Calculated properties

B19′ NiTi(001) surface, film 9.3 angstroms in thickness by WC (remark: doubtful: it includes the strain energy of another functional's geometry) => surface energy 1.92 J/m^2
Heusler Co2MnGa [Fm-3m, #225] by PBEsol+DMFT => largest paramagnetic-state d-shell local moment at long times 3.292 Bohr magnetons, maximum equal-time d-shell moment 3.504 Bohr magnetons
cinnabar CdTe [P3121], Cl substituting for Te, 1 in 12 by HSE => calculated max. energy gap near E_F 0.868 eV, calculated energy separation between the highest filled and lowest empty states 0.000 eV [lab value: undoped CdTe (cubic, F-43m): band gap = 1.44 eV (direct)]
BaCa3Pd [P63/mmc] by r²SCAN+SOC (remark: doubtful: it includes the strain energy of another functional's geometry) => heat of formation -0.29 eV atom⁻¹
Cs2SbOF5 [I4mm] by r²SCAN => mean atomic volume 21.8 Å³/atom
TiRhCo4 [F-43m, #216], Va_Rh^{×} center, supercell size: 24 atoms by GGA-PBEsol (remark: doubtful) => average displacement of first-nearest-neighbor atoms away from the defect site -0.001 angstrom, maximum host-atom displacement Δr_max 0.004 angstrom
Sr4IrRuO8 [Cmmm, #65] by r²SCAN => average nearest-neighbor distance around Ir (CN = 6) 2.005 angstrom
CoPt3Ni3 [Imm2, #44] by r²SCAN => density of electronic states g(E) within roughly 0.2 eV on either side of the Fermi level 0.913 states/eV per atom, spin polarisation near the Fermi level -64.13 %, largest local spin magnetic moment μ_spin 2.164 Bohr magnetons
InNiBi(110) surface [F-43m, #216], film 6.7 angstroms in thickness by GGA-PBEsol => density of electronic states g(E) within roughly 0.2 eV on either side of the Fermi level 0.665 states/eV per atom
Li2RaGeSe4 [I-42m], (100) surface, 7.0 Å film by GGA-PBEsol => IP 5.82 eV
BeZn3Te4(100) surface [I-42m, #121], film 6.0 angstroms in thickness by r²SCAN+D3(BJ) => calculated minimum direct band gap 0.905 eV
CoGaGe, (110) film, about 10 Å thick (on the ordered crystal's own axes), with Ni for the outermost Co by GGA-PBEsol => density of electronic states g(E) within roughly 0.2 eV on either side of the Fermi level 0.628 states/eV per atom
SrLaSi4 [I-4m2, #119] by HISS+SOC => calculated VBM–CBM gap 0.00 eV
InGa3Se2S2 [P-3m1, #164], Ge_Ga center (next to 1 Ga and 3 Se), 1 out of 18 by rVV10 => calculated energy separation between the highest filled and lowest empty states 0.000 eV
Mg6CoNiO8 [P4/mmm, #123], Va_O^{×} center (next to 5 Mg and 1 Ni), supercell size: 32 atoms by HSE => calculated max. energy gap near E_F 1.121 eV, calculated energy separation between the highest filled and lowest empty states 1.121 eV, total spin magnetic moment of the cell 8 Bohr magnetons, largest local spin magnetic moment μ_spin 2.709 Bohr magnetons
Ca4ZnSn2 [R-3m] by HSE => calculated energy separation between the highest filled and lowest empty states 0.000 eV
LaGaAl3(100) surface [I4mm, #107], film 4.3 angstroms in thickness by GGA-PBEsol (remark: doubtful) => density of electronic states g(E) within roughly 0.2 eV on either side of the Fermi level 0.676 states/eV per atom
BaS3 [Aea2], (100) surface, 10.3 Å film by HSE => average nearest-neighbor distance 2.326 angstrom, vertical distance between the film's topmost and bottommost nuclei 8.831 angstrom, shortest interatomic contact 2.065 angstrom
Ti3Au4Al(100) surface [I4/mmm, #139], film 6.6 angstroms in thickness by HISS => density of electronic states g(E) within roughly 0.2 eV on either side of the Fermi level 0.265 states/eV per atom, spin polarisation near the Fermi level 0.18 %, largest local spin magnetic moment μ_spin 1.508 Bohr magnetons
TaCrGa [C2/m, #12], Fe_Cr center, 1 out of 12 by r²SCAN (remark: doubtful: the cells may differ in a second way, such as a distortion that only some of them made, so their differences needn't come from the stated change) => average of the 6 shortest interatomic distances from the doping site 2.494 angstrom
α-PbO2-type CaCl2 by r²SCANh => calculated max. energy gap near E_F 7.051 eV, calculated energy separation between the highest filled and lowest empty states 7.051 eV [lab value: CaCl2 (Pnnm): band gap = 10.5 eV (single crystal, XPS and quantum yield)]
Sc6Te2Se [C2/m, #12] by r²SCAN => unit cell dimension a 11.53 angstrom, cell length b 3.856 angstrom, length of lattice vector c 9.246 angstrom, mass density 4.888 g cm⁻³, average nearest-neighbor distance 2.782 angstrom, conventional-cell β 93.25 deg
ScPt2Zn [P63/mmc], (11-20) surface, 10.6 Å film by r²SCAN => density of electronic states g(E) within roughly 0.2 eV on either side of the Fermi level 0.451 states/eV per atom
IrAl6Si2 [P31m, #157], Ru_Ir center, 1 out of 6 by HISS (remark: doubtful) => density of electronic states g(E) within roughly 0.4 eV on either side of the Fermi level 0.181 states/eV per atom